First-principles data

When C13H11AgClN3 (P-1) is calculated with r²SCAN+rVV10 shifted to the HSE06 gap, the onset of direct absorption at 1 per μm is 3.22 eV, the theoretical onset above band gap is 0.06 eV, the onset of direct absorption at 10 per μm is 3.24 eV, the direct absorption at 589 nm is 0.00 per μm and the efficiency of an ideal solar cell 0.5 μm thick by direct absorption is 2.6 %.

We ran r²SCAN+rVV10 shifted to the HSE06 gap on ordered BaTe0.5Se0.5 (#160) and found that its onset of direct absorption at 1 per μm is 2.97 eV, its theoretical onset above band gap is 0.29 eV, its onset of direct absorption at 10 per μm is 3.16 eV, its direct absorption at 589 nm is 0.00 per μm and its efficiency of an ideal solar cell 0.5 μm thick by direct absorption is 4.3 %.

We ran r²SCAN shifted to the HSE06 gap on CsKCdF4 (I4mm) and found that its onset of direct absorption at 1 per μm is 6.98 eV, its theoretical onset above band gap is 0.97 eV, its onset of direct absorption at 10 per μm is 7.52 eV, its direct absorption at 589 nm is 0.00 per μm and its efficiency of an ideal solar cell 0.5 μm thick by direct absorption is 0.0 %.

When Ba2PbThO6 (#14) is calculated with r²SCAN shifted to the HSE06 gap, the onset of direct absorption at 1 per μm is 4.28 eV, the theoretical onset above band gap is 0.67 eV, the onset of direct absorption at 10 per μm is 4.38 eV, the direct absorption at 589 nm is 0.00 per μm and the efficiency of an ideal solar cell 0.5 μm thick by direct absorption is 0.0 %.

We ran r²SCAN shifted to the HSE06 gap on Ba2YNpO6 (#12) and found that its onset of direct absorption at 1 per μm is 4.62 eV, its theoretical onset above band gap is 1.53 eV, its onset of direct absorption at 10 per μm is 5.63 eV, its direct absorption at 589 nm is 0.00 per μm and its efficiency of an ideal solar cell 0.5 μm thick by direct absorption is 0.8 %.

We ran r²SCAN shifted to the HSE06 gap+SOC on Cs2U3O8(TeO3)2 (#2) and found that its onset of direct absorption at 1 per μm is 3.76 eV, its theoretical onset above band gap is 0.19 eV, its onset of direct absorption at 10 per μm is 4.33 eV, its direct absorption at 589 nm is 0.00 per μm and its efficiency of an ideal solar cell 0.5 μm thick by direct absorption is 0.4 %.

When CsAuSiS3 (#12) is calculated with r²SCAN+rVV10 shifted to the HSE06 gap, the onset of direct absorption at 1 per μm is 3.58 eV, the theoretical onset above band gap is 0.73 eV, the onset of direct absorption at 10 per μm is 4.17 eV, the direct absorption at 589 nm is 0.00 per μm and the efficiency of an ideal solar cell 0.5 μm thick by direct absorption is 1.0 %.

When CaF2 (calcium difluoride) (#189) is calculated with r²SCAN shifted to the HSE06 gap, the onset of direct absorption at 1 per μm is 9.40 eV, the theoretical onset above band gap is 0.04 eV, the onset of direct absorption at 10 per μm is 10.83 eV, the direct absorption at 589 nm is 0.00 per μm and the efficiency of an ideal solar cell 0.5 μm thick by direct absorption is 0.0 %.

We ran r²SCAN+rVV10 shifted to the HSE06 gap on PbAc2Br8 (#12) and found that its onset of direct absorption at 1 per μm is 4.16 eV, its theoretical onset above band gap is 0.20 eV, its onset of direct absorption at 10 per μm is 4.69 eV, its direct absorption at 589 nm is 0.00 per μm and its efficiency of an ideal solar cell 0.5 μm thick by direct absorption is 0.0 %.

When C2H6ONCl (#11) is calculated with r²SCAN+rVV10 shifted to the HSE06 gap, the onset of direct absorption at 1 per μm is 5.92 eV, the theoretical onset above band gap is 0.16 eV, the onset of direct absorption at 10 per μm is 5.95 eV, the direct absorption at 589 nm is 0.00 per μm and the efficiency of an ideal solar cell 0.5 μm thick by direct absorption is 0.0 %.

When Li2CuF5 (C2/c) is calculated with r²SCAN shifted to the HSE06 gap, the onset of direct absorption at 1 per μm is 3.80 eV, the theoretical onset above band gap is 0.06 eV, the onset of direct absorption at 10 per μm is 4.28 eV, the direct absorption at 589 nm is 0.00 per μm and the efficiency of an ideal solar cell 0.5 μm thick by direct absorption is 0.2 %.

When RbPN2 (#15) is calculated with r²SCAN shifted to the HSE06 gap, the onset of direct absorption at 1 per μm is 6.06 eV, the theoretical onset above band gap is 1.42 eV, the onset of direct absorption at 10 per μm is 6.91 eV, the direct absorption at 589 nm is 0.00 per μm and the efficiency of an ideal solar cell 0.5 μm thick by direct absorption is 0.0 %.